First-principles data

Calculations on Pb2SnSTe2 (P3m1) with PET-OMat-S (machine-learned potential) yield a C11 of 38.85 GPa, a C12 of 41.49 GPa, a C13 of 22.06 GPa, a C33 of 36.65 GPa and a C44 of -32.13 GPa.
With r²SCAN, we obtain for Ge4Sn2S4TeSe (Cm) (-1.5% biaxial strain in the (001) plane, other dimensions held) (remark: doubtful: it relaxed to a cell whose proportions differ from the given one's by over 8%; without LO-TO splitting) an ω_max(Γ) of 269 1/cm.